DFT results

At the rVV10 level, RhPI$_2$ [#156] shows a highest phonon frequency at q = 0 for the cell used in the calculation of 412.5 cm⁻¹.
According to DFT-PBEsol, L12 Pt$_3$Cu has a highest phonon frequency at q = 0 for the cell used in the calculation of 228.6 cm⁻¹.
At the DFT-r2SCAN level, Ti$_3$Ru$_3$IrRh$_2$Al$_3$ [#44] shows a highest phonon frequency at q = 0 for the cell used in the calculation of 370.2 cm⁻¹ and an E$_{mix}$ (ref. TiRuRhAl and TiRuIrAl, both F$\bar{4}$3m) of 0.507 meV atom⁻¹.
According to HSE06+D3(BJ), 1T-PtS$_2$ has a highest phonon frequency at q = 0 for the cell used in the calculation of 391.1 cm⁻¹.
At the SevenNet-l3i5+D3(BJ) (machine-learned potential) level, zinc-blende PbTe shows a highest phonon frequency at q = 0 for the cell used in the calculation of 113.3 cm⁻¹.
According to SevenNet-l3i5 (machine-learned potential), SrPtSi$_3$ [#42] has a highest phonon frequency at q = 0 for the cell used in the calculation of 383.3 cm⁻¹.
At the DFT-r2SCAN level, Cs$_2$NaLiSe$_2$ [#115] shows a highest phonon frequency at q = 0 for the cell used in the calculation of 278.4 cm⁻¹.
According to CHGNet 0.3.0 (machine-learned potential), SbLaO$_3$ [#160] has a highest phonon frequency at q = 0 for the cell used in the calculation of 594.5 cm⁻¹.
At the DFT-r2SCAN level, SrFe2O6 [P-31m] (remark: not the ground state) shows a highest phonon frequency at q = 0 for the cell used in the calculation of 694.8 cm⁻¹ and a maximum spin magnetic moment on a single atom of 2.384 Bohr magnetons.
At the DFT-PBEsol level, Bi$_4$TeSO$_{12}$ [#21] shows a highest phonon frequency at q = 0 for the cell used in the calculation of 1018 cm⁻¹.
At the DFT-PBEsol level, zircon-type TiSiO$_4$ shows a highest phonon frequency at q = 0 for the cell used in the calculation of 1017 cm⁻¹.
At the DFT-PBEsol level, AlGa$_3$N$_4$ [#215] shows a highest phonon frequency at q = 0 for the cell used in the calculation of 692.3 cm⁻¹ and an E$_{mix}$ (ref. AlN and GaN, both F$\bar{4}$3m) of 1.431 meV atom⁻¹.
At the SevenNet-l3i5 (machine-learned potential) level, AgCuAlTe$_3$ [#1] (at the lattice parameters of AgMnAlTe$_3$) shows a highest phonon frequency at q = 0 for the cell used in the calculation of 278.1 cm⁻¹.
According to DFT-HSE06, Cu4TiTe3S [Cm] has a highest phonon frequency at q = 0 for the cell used in the calculation of 393.0 cm⁻¹ and an E$_{mix}$ (ref. Cu$_4$TiS$_4$ and Cu$_4$TiTe$_4$, both I$\bar{4}$2m) of 13.96 meV atom⁻¹.
At the DFT-r2SCAN level, Li$_2$ZnSnS$_2$Se$_2$ [#5] shows a highest phonon frequency at q = 0 for the cell used in the calculation of 379.9 cm⁻¹.
At the MACE-MPA-0 (machine-learned potential) level, MoPt4 [I4/m] shows a highest phonon frequency at q = 0 for the cell used in the calculation of 179.9 cm⁻¹.
At the DFT-HSE06 level, Li2ThGeSe3S [Pm] shows a highest phonon frequency at q = 0 for the cell used in the calculation of 277.7 cm⁻¹.
At the DFT-PBEsol level, elpasolite-type NaK$_2$GaF$_6$ shows a highest phonon frequency at q = 0 for the cell used in the calculation of 540.1 cm⁻¹.
At the DFT-r2SCAN level, MgZn7S4O4 [Cm] shows a highest phonon frequency at q = 0 for the cell used in the calculation of 559.1 cm⁻¹ and an E$_{mix}$ (ref. MgZn$_7$O$_8$ and MgZn$_7$S$_8$, both P3m1) of 74.82 meV atom⁻¹.
At the DFT-HSE06 level, B1 ScP shows a highest phonon frequency at q = 0 for the cell used in the calculation of 326.7 cm⁻¹.
According to DFT (LDA), AlGaN$_2$ [#65] has a highest phonon frequency at q = 0 for the cell used in the calculation of 783.0 cm⁻¹ and an E$_{mix}$ (ref. GaN and AlN, both P42/mnm) of 7.016 meV atom⁻¹.
At the DFT-r2SCAN level, BaSr$_2$Cu$_6$Ga$_3$ [#12] shows a highest phonon frequency at q = 0 for the cell used in the calculation of 226.5 cm⁻¹ and an E$_{mix}$ (ref. BaCu$_2$Ga and SrCu$_2$Ga, both R$\bar{3}$m) of 3.631 meV atom⁻¹.
At the DFT-r2SCAN level, α-AgGaO$_2$ [#166] shows a highest phonon frequency at q = 0 for the cell used in the calculation of 670.4 cm⁻¹.
At the DFT-r2SCAN level, NaAgPbCdCl6 [R3] shows a highest phonon frequency at q = 0 for the cell used in the calculation of 246.3 cm⁻¹ and an E$_{mix}$ (ref. Na$_2$PbCdCl$_6$ and Ag$_2$PbCdCl$_6$, both R3) of 0.416 meV atom⁻¹.